Task: estimate the LDA result for Au2 Ni1 Sn4 [C2/m] (remark: doubtful: it includes the strain energy of another functional's geometry).
Answer: formation energy -0.23 eV/atom

Task: estimate the r2SCAN result for Cr1 Ir3 Mn2 Ti6 [Cmmm].
Answer: formation energy -0.65 eV/atom

Q: What does r²SCAN+rVV10 give for Li1 Mg1 Pd1 Sn1 [F-43m] (remark: doubtful: it includes the strain energy of another functional's geometry)?
A: The formation energy is -0.61 eV/atom.

Q: What does PBEsol give for In5NP3As [Cm]?
A: The formation energy is -0.09 eV/atom.